r2SCAN meta-GGA predicts that H diffusion within the Σ5 symmetric tilt grain boundary with (310) boundary plane and [001] tilt axis in fcc Rh (remark: this method missed its lab check) has a hydrogen interstitial migration energy in the [001] direction of 0.16 eV and a hydrogen interstitial migration energy in the [1-30] direction of 0.10 eV.

r2SCAN meta-GGA gives H diffusion in fcc Al (bulk) (remark: this method missed its lab check) a migration barrier of the interstitial H of 0.21 eV.